DFT results

ωB97M-V/C-PCM//B3LYP-D4 predicts that the splitting of Ge(SiH$_{3}$)$_{2}$(OH)-SiH$_{3}$ (model cluster for SiGe) at its Ge–Si bond by the OH⁻ anion together with the N(CH$_{3}$)$_{4}$⁺ cation in aqueous medium (3 further explicit waters, etchant at 1 mol/L, its parts already together, associative path) (remark: this method missed its lab check; ωB97M-V's barriers for Ge and SiGe are far above those from measured etch rates) has a Gibbs energy barrier at 25 °C (largest rise from the reactants or any minimum reached first) of 82.1 kJ/mol and a log10 of the Eyring rate per bond in s⁻¹ (25 °C, 1 mol/L of preassociated etchant) of -1.6.

ωB97M-V/SMD//B3LYP-D4 gives the splitting of Si(CH$_{3}$)$_{3}$-NHSiH$_{3}$ (model cluster for SiCN) at its Si–N bond by the HF$_{2}$⁻ anion together with the NH$_{4}$⁺ cation in aqueous medium (3 further explicit waters, etchant at 1 mol/L, its parts already together, direct path with no adduct) (remark: this method missed its lab check; ωB97M-V's Si-N barriers are far below those from measured etch rates) a Gibbs energy barrier at 25 °C (largest rise from the reactants or any minimum reached first) of 62.3 kJ/mol and a log10 of the Eyring rate per bond in s⁻¹ (25 °C, 1 mol/L of preassociated etchant) of 1.9.

r2SCAN-D4/SMD//B3LYP-D4 gives the Hf–O scission reaction between HF and a water-solvated hafnium silicate cluster (HfF$_{3}$-OSi(OH)$_{3}$) (3 further explicit waters, etchant at 1 mol/L, a path on which the metal first binds the new group) (remark: this method missed its lab check; the metal has fewer neighbors than in many solids, so may react far more easily than its film; the metal may hold too few waters; ωB97M-V's barriers on metals are below measured ones; forms with a further bridge, which can be much lower, were left out) a Gibbs energy barrier at 25 °C (largest rise from the reactants or any minimum reached first) of 35.8 kJ/mol and a log10 of the Eyring rate per bond in s⁻¹ (25 °C, 1 mol/L of etchant) of 6.5.

r2SCAN-D4/SMD//B3LYP-D4 predicts that the splitting of the silicon model compound SiH(SiH$_{3}$)$_{2}$-SiH$_{3}$ at the Si-Si bond by the HF$_{2}$⁻ anion in water (2 further explicit waters, etchant at 1 mol/L, associative path) (remark: this method missed its lab check) has a Gibbs energy barrier at 25 °C (largest rise from the reactants or any minimum reached first) of 109.8 kJ/mol and a log10 of the Eyring rate per bond in s⁻¹ (25 °C, 1 mol/L of etchant) of -6.4.

r2SCAN-D4/SMD//B3LYP-D4 gives the cleavage of the Si–O bond in the Ga silicate model cluster SiF$_{3}$-OGa(OH)$_{2}$(H$_{2}$O) by aqueous OH⁻ (3 further explicit waters, etchant at 1 mol/L, an alternative to the lowest path found, associative path) (remark: this method missed its lab check; the metal has fewer neighbors than in many solids, so may react far more easily than its film; the metal may hold too few waters; forms with a further bridge, which can be much lower, were left out) a Gibbs energy barrier at 25 °C (largest rise from the reactants or any minimum reached first) of 35.2 kJ/mol.

ωB97M-V/SMD//B3LYP-D4 gives HF-mediated Sc–N bond scission in the ScN model cluster Sc(OH)$_{2}$(H$_{2}$O)-NHSc(OH)$_{2}$(H$_{2}$O) in water (3 further explicit waters, etchant at 1 mol/L, a path on which the metal first binds the new group) (remark: this method missed its lab check; the metal has fewer neighbors than in many solids, so may react far more easily than its film; the metal may hold too few waters; ωB97M-V's barriers on metals are below measured ones; forms with a further bridge, which can be much lower, were left out) a Gibbs energy barrier at 25 °C (largest rise from the reactants or any minimum reached first) of 57.9 kJ/mol and a log10 of the Eyring rate per bond in s⁻¹ (25 °C, 1 mol/L of etchant) of 2.7.

r2SCAN-D4/SMD//B3LYP-D4 gives the aqueous cleavage of the Si-O bond of Si(OSiH3)2(CH3)-OSiH3 (a cluster model of a low-k organosilicate) by water (helped by acetic acid) (3 further explicit waters, etchant at 1 mol/L, associative path) (remark: this method missed its lab check) a Gibbs energy barrier at 25 °C (largest rise from the reactants or any minimum reached first) of 84.1 kJ/mol and a log10 of the Eyring rate per bond in s⁻¹ (25 °C, 1 mol/L of etchant) of -1.9.

ωB97M-V/SMD//B3LYP-D4 gives the aqueous-phase oxidation of GeH(OH)$_{2}$-SiH$_{3}$ (a model cluster for SiGe) with H$_{2}$SO$_{5}$ at the Ge-Si bond (3 further explicit waters, etchant at 1 mol/L, its parts already together, an alternative to the lowest path found, multistep oxidation) (remark: this method missed its lab check; ωB97M-V's barriers for Ge and SiGe are far above those from measured etch rates) a Gibbs energy barrier at 25 °C (largest rise from the reactants or any minimum reached first) of 80.7 kJ/mol.

ωB97M-V/SMD//B3LYP-D4 gives the aqueous cleavage of the Si-O bond of Si(OSiH3)2(OH)-OH (a cluster model of SiO2) by water (3 further explicit waters, in pure water, an alternative to the lowest path found, associative path) (remark: this method missed its lab check) a Gibbs energy barrier at 25 °C (largest rise from the reactants or any minimum reached first) of 89.9 kJ/mol.

ωB97M-V/SMD//B3LYP-D4 predicts that H$_{2}$PO$_{4}$⁻-mediated Ti–O bond scission in the TiO$_{2}$ model cluster Ti(OH)$_{3}$-OTi(OH)$_{3}$ in water (3 further explicit waters, etchant at 1 mol/L, an alternative to the lowest path found, a path on which the metal first binds the new group) (remark: this method missed its lab check; the metal has fewer neighbors than in many solids, so may react far more easily than its film; the metal may hold too few waters; ωB97M-V's barriers on metals are below measured ones; forms with a further bridge, which can be much lower, were left out) has a Gibbs energy barrier at 25 °C (largest rise from the reactants or any minimum reached first) of 55.6 kJ/mol.

r2SCAN-D4/SMD//B3LYP-D4 predicts that the aqueous cleavage of the Si-O bond of Si(OH)2-O in the ring Si(OH)2O(SiH2O) (a cluster model of strained SiO2) by OH⁻ with N(CH3)4⁺ (3 further explicit waters, etchant at 1 mol/L, its parts already together, associative path) (remark: this method missed its lab check) has a Gibbs energy barrier at 25 °C (largest rise from the reactants or any minimum reached first) of 30.0 kJ/mol and a log10 of the Eyring rate per bond in s⁻¹ (25 °C, 1 mol/L of preassociated etchant) of 7.5.

ωB97M-V/C-PCM//B3LYP-D4 gives the aqueous cleavage of the Si-O bond of SiF3-OSiH3 (a cluster model of SiO2) by water (helped by H2PO4⁻) (3 further explicit waters, etchant at 1 mol/L, associative path) (remark: this method missed its lab check; another of the molecules may react from a side branch more easily) a Gibbs energy barrier at 25 °C (largest rise from the reactants or any minimum reached first) of 48.7 kJ/mol and a log10 of the Eyring rate per bond in s⁻¹ (25 °C, 1 mol/L of etchant) of 4.3.